Computed values

low-cristobalite SiO2(101) (single-silanol coverage: 4.9 nm⁻²), band of the Hf-O stretch of OH bonded to Hf (one mode per cell) at the reacting site before the step Hf-O-H* + Hf(NMe2)4 → Hf-O-Hf(NMe2)3* + HNMe2 (earlier: HfCl4 binds at O-H and loses Cl as HCl, then H2O replaces the grafted group's Cl with OH, releasing HCl (three times)), simulation cell of 1.6 nm²
functional: GGA-PBEsol
remark: not checked against measurements; less sure, as it couples to atoms that were held
infrared intensity I⊥ (per cell, field perpendicular to the surface plane): 71 km/mol